| Compound | Space group | Method | net spin moment [Bohr magnetons per atom] |
|---|---|---|---|
| CsInZr₂O₆ | #2 | r²SCAN | 0.00 |
| Sr₂BiTaO₆ | #146 | GGA-PBE | 0.00 |
| ReTeSe | #2 | r2SCAN+rVV10 | 0.00 |
| ZrSnS₄ | #10 | HSE06+D3 | 0.00 |